Formula & System & Method & Result \\
\hline
silicon nitride cluster model Si(NH$_2$)$_3$-NHSiF$_3$ at the first transition state of its H$_3$PO$_4$-facilitated Si–N hydrolysis in water & 3 further explicit waters, etchant at 1 mol/L, associative path; at this point: Si-O forms & B3LYP-D4/C-PCM & interatomic distance r(Si-N) for the bond to the departing group 1.728 Å; magnitude of the imaginary wavenumber 65 cm⁻¹; Si-O distance (forming bond) 2.546 Å; entering group–reaction centre–leaving group angle 85 degrees \\
fourth transition state in the aqueous cleavage of the Si-N bond of Si(NH2)2F-NHSiH3 (a cluster model of silicon nitride) by water & 1 further explicit water, in pure water, associative path; at this point: Si-N breaks & B3LYP-D4/C-PCM & interatomic distance r(Si-N) for the bond to the departing group 2.620 Å; magnitude of the imaginary wavenumber 115 cm⁻¹ \\
fourth intermediate in the aqueous cleavage of the Si-N bond of Si(CH3)(NH2)2-NHSiH3 (a cluster model of SiCN) by H3PO4 & 3 further explicit waters, etchant at 1 mol/L, associative path; at this point: adduct & B3LYP-D4/C-PCM & interatomic distance r(Si-N) for the bond to the departing group 2.027 Å; new-bond length d(Si–O) 1.678 Å; angle between the newly formed bond and the leaving-group bond 85 degrees \\
the first transition state in the aqueous cleavage of the Si-N bond of Si(NH2)2F-NHSiH3 (a cluster model of silicon nitride) by HF with H3PO4 & 3 further explicit waters, etchant at 1 mol/L, its parts already together, associative path; at this point: Si-F forms & B3LYP-D4/C-PCM & interatomic distance r(Si-N) for the bond to the departing group 1.676 Å; magnitude of the imaginary wavenumber 61 cm⁻¹; Si-F distance (forming bond) 3.066 Å; entering group–reaction centre–leaving group angle 64 degrees \\
transition state of the gas-phase silylation Nb((CH3)3CN)(N(CH3)2)3 + Si2H6 → Nb((CH3)3CN)(N(CH3)2)2(SiH3) + SiH3N(CH3)2 & singlet path & ωB97X-D3(BJ) & Si-N distance (forming bond) 1.86 Å; Si–N Mayer bond order (forming bond) 0.73 \\
first saddle point along the Si–N bond-breaking path for Si(NH$_2$)$_3$-NHSi(CH$_3$)$_3$ (SiCN cluster model) + F⁻ in water & 3 further explicit waters, etchant at 1 mol/L, associative path; at this point: Si-F forms & B3LYP-D4/C-PCM & interatomic distance r(Si-N) for the bond to the departing group 1.727 Å; magnitude of the imaginary wavenumber 147 cm⁻¹; Si-F distance (forming bond) 2.293 Å; entering group–reaction centre–leaving group angle 81 degrees \\
third transition state in the aqueous cleavage of the Si-N bond of SiF3-NHSiH3 (a cluster model of silicon nitride) by H3PO4 with H3O⁺ & 3 further explicit waters, etchant at 1 mol/L, its parts already together, associative path; at this point: Si-O forms and H transfer & B3LYP-D4/C-PCM & interatomic distance r(Si-N) for the bond to the departing group 1.911 Å; magnitude of the imaginary wavenumber 83 cm⁻¹; Si-O distance (forming bond) 2.884 Å; entering group–reaction centre–leaving group angle 88 degrees \\
first transition structure in the reaction where the NH$_2$O⁻ anion cleaves the Si–N bond of Si(NH$_2$)$_3$–NHSiH$_3$ (a molecular model of silicon nitride) in water & 3 further explicit waters, etchant at 1 mol/L, associative path; at this point: Si-O forms & B3LYP-D4/C-PCM & interatomic distance r(Si-N) for the bond to the departing group 1.740 Å; magnitude of the imaginary wavenumber 72 cm⁻¹; Si-O distance (forming bond) 2.599 Å; entering group–reaction centre–leaving group angle 76 degrees \\
intermediate in the aqueous cleavage of the Si-N bond of Si(OH)3-NHSi(CH3)3 (a cluster model of SiCN) by acid hydrolysis with H3O⁺ & 3 further explicit waters, etchant at 1 mol/L, associative path; at this point: adduct & B3LYP-D4/C-PCM & interatomic distance r(Si-N) for the bond to the departing group 1.910 Å \\
intermediate in the aqueous cleavage of the Si-N bond of Si(OPO(OH)2)(OH)2-NHSiH3 (a cluster model of nitride in phosphoric acid) by OH⁻ & 3 further explicit waters, etchant at 1 mol/L, associative path; at this point: adduct & B3LYP-D4/C-PCM & interatomic distance r(Si-N) for the bond to the departing group 2.019 Å \\
first transition structure in the reaction where HF cleaves the Si–N bond of Si(NH$_2$)(OH)$_2$–N(SiH$_3$)$_2$ (a molecular model of silicon nitride) in water & 3 further explicit waters, etchant at 1 mol/L, associative path; at this point: Si-F forms & B3LYP-D4/C-PCM & interatomic distance r(Si-N) for the bond to the departing group 1.746 Å; magnitude of the imaginary wavenumber 154 cm⁻¹; Si-F distance (forming bond) 2.259 Å; entering group–reaction centre–leaving group angle 174 degrees \\
TS3 of the aqueous Si(NH$_2$)$_2$F-NHSiH$_3$ + H2O reaction assisted by H$_2$SO$_4$ (Si–N cleavage, cluster model of SiN_x) & 3 further explicit waters, etchant at 1 mol/L, its parts already together, associative path; at this point: Si-O forms & B3LYP-D4/C-PCM & interatomic distance r(Si-N) for the bond to the departing group 1.703 Å; magnitude of the imaginary wavenumber 69 cm⁻¹; Si-O distance (forming bond) 2.877 Å; entering group–reaction centre–leaving group angle 175 degrees \\